Simulation summary

triclinic Ag1 In1 Mn1 S3 (P1, No. 1), (001) biaxial strain, ε = -1% by GGA-PBEsol -> largest normal-mode wavenumber at the simulation cell's Brillouin-zone center 337.5 cm-1, highest spin moment of any atom 3.933 Bohr magnetons, energy difference ΔE with respect to the unstrained lattice 1.119 meV/atom, ⟨σ$_∥$⟩ (tension positive) -0.798 GPa
monoclinic Hg1 Mg2 Pb1 Te4 (P2/m, No. 10) by GGA-PBEsol -> largest normal-mode wavenumber at the simulation cell's Brillouin-zone center 228.1 cm-1
orthorhombic Cu3 O2 S2 Sr1 (Amm2, No. 38) by MACE-MPA-0 (machine-learned potential) -> largest normal-mode wavenumber at the simulation cell's Brillouin-zone center 380.8 cm-1
TiAl3 (P63/mmc) by EAM (force field) -> largest normal-mode wavenumber at the simulation cell's Brillouin-zone center 288.1 cm-1
monoclinic Ge7 Pb1 Si1 Sn1 (Cm, No. 8) by GFN1-xTB (tight binding) -> largest normal-mode wavenumber at the simulation cell's Brillouin-zone center 332.7 cm-1
triclinic Ge3 O1 Se5 (P1, No. 1) by HSE06 -> largest normal-mode wavenumber at the simulation cell's Brillouin-zone center 786.4 cm-1, ΔE$_{mix}$ vs. P3121 GeO$_2$ and P3121 GeSe$_2$ 52.70 meV/atom
monoclinic indium(II) selenide (C2/m, No. 12) by SevenNet-0+D3(BJ) (machine-learned potential) -> largest normal-mode wavenumber at the simulation cell's Brillouin-zone center 236.4 cm-1
cubic Mg3 Ni1 O4 (Pm$\bar{3}$m, No. 221), uniaxial strain ∥ [110]: +1.5% by HSE06 -> largest normal-mode wavenumber at the simulation cell's Brillouin-zone center 584.5 cm-1, highest spin moment of any atom 1.687 Bohr magnetons, energy difference ΔE with respect to the unstrained lattice 1.990 meV/atom, stress along the uniaxial loading direction (positive for tension) 4.569 GPa
trigonal Co1 Mg2 O3 (P$\bar{3}$m1, No. 164) by HSE06 -> largest normal-mode wavenumber at the simulation cell's Brillouin-zone center 644.4 cm-1, highest spin moment of any atom 2.694 Bohr magnetons
cinnabar-type mercury(II) selenide, at the lattice parameters of CdSe by HSEsol -> largest normal-mode wavenumber at the simulation cell's Brillouin-zone center 225.3 cm-1
Sc2TiIn3 (P4/mmm) by GGA-PBEsol (remark: doubtful: the cells may be in different spin or electronic states, so their differences needn't come from the stated change) -> largest normal-mode wavenumber at the simulation cell's Brillouin-zone center 253.1 cm-1
tetragonal Mg1 N1 Sc2 Ti1 (P4/mmm, No. 123) by PET-OMat-S (machine-learned potential) -> largest normal-mode wavenumber at the simulation cell's Brillouin-zone center 476.3 cm-1
tetragonal Ba1 Pt1 Te1 (I4$_1$md, No. 109) by r²SCAN -> largest normal-mode wavenumber at the simulation cell's Brillouin-zone center 162.8 cm-1
monoclinic Cd3 S2 Se1 Te1 Zn1 (Cm, No. 8) by GGA-PBEsol -> largest normal-mode wavenumber at the simulation cell's Brillouin-zone center 271.7 cm-1, ΔE$_{mix}$ vs. Cm Zn$_4$SeS$_2$Te and Cm Cd$_4$SeS$_2$Te 24.98 meV/atom
SbGa3Se4TeS (Cm) by r²SCAN -> largest normal-mode wavenumber at the simulation cell's Brillouin-zone center 327.1 cm-1
hexagonal Cd1 O2 Zn1 (P$\bar{6}$m2, No. 187) by r²SCAN -> largest normal-mode wavenumber at the simulation cell's Brillouin-zone center 566.2 cm-1
kesterite AZTS by GGA-PBEsol -> largest normal-mode wavenumber at the simulation cell's Brillouin-zone center 332.5 cm-1
monoclinic S2 Se1 Zn3 (Cc, No. 9) by r²SCAN -> largest normal-mode wavenumber at the simulation cell's Brillouin-zone center 326.2 cm-1
monoclinic Ba1 Ni1 S4 Sr2 (C2/c, No. 15) by GGA-PBEsol (remark: not the ground state) -> largest normal-mode wavenumber at the simulation cell's Brillouin-zone center 390.3 cm-1, highest spin moment of any atom 1.004 Bohr magnetons
rhombohedral Cd1 In1 P1 Se1 (R3m, No. 160) by HISS -> largest normal-mode wavenumber at the simulation cell's Brillouin-zone center 353.6 cm-1
orthorhombic Au2 Rb2 S1 Se1 (Amm2, No. 38) by r²SCAN -> largest normal-mode wavenumber at the simulation cell's Brillouin-zone center 321.8 cm-1
VSn3O8 (Immm) by HSE06 -> largest normal-mode wavenumber at the simulation cell's Brillouin-zone center 800.9 cm-1, highest spin moment of any atom 0.891 Bohr magnetons
monoclinic Cd1 Mg1 Te2 (Cm, No. 8) by r²SCAN -> largest normal-mode wavenumber at the simulation cell's Brillouin-zone center 259.1 cm-1
NaAgLi2ZrO4 (Cm) by GGA-PBEsol -> largest normal-mode wavenumber at the simulation cell's Brillouin-zone center 611.2 cm-1